Formula, System, Method, Remark, C44 [GPa], C55 [GPa], C66 [GPa]
Pca2₁ HfO2 with Ca on 3.12% and Mo on 3.12% of the cation sites, "σ = 0, Hf30CaMoO64 SQS (one configuration), monodomain, direction 1 = longest axis, direction 3 = +P defined from the fluorite structure", r2SCAN+rVV10, not checked against measurements, 93, 92, 134
Pca2₁ ZrO2 with Mg on 6.25% and Ta on 12.5% of the cation sites, "σ = 0, Zr26Ta4Mg2O64 SQS (one configuration), monodomain, direction 1 = longest axis, direction 3 = +P defined from the fluorite structure", PBEsol, not checked against measurements, 76, 76, 112
"Hf0.5Zr0.5O2 (polar orthorhombic, No. 29) doped with Ta on 12.5% of cation sites and N on 6.25% of anion sites", "σ = 0, Hf14Zr14Ta4O60N4 SQS (one configuration), monodomain, direction 1 = longest axis, direction 3 = +P defined from the fluorite structure", PBEsol, not checked against measurements, 86, 89, 127
"magnesium-doped HfO2 in the polar Pca2_1 phase, Mg on 6.25% of cation sites with compensating V_O on 3.12% of O sites", "coherently strained (111) film, -2% biaxial, disorder represented by one Hf30Mg2O62 quasirandom cell, single ferroelectric domain, 1-axis long, 3-axis parallel to the fluorite-referenced polarization", r²SCAN, not checked against measurements, 84, 85, 111